Simulation summary

r2SCAN gives NbBeB (I4₁md, No. 109) a calculated band gap of 0.00 eV.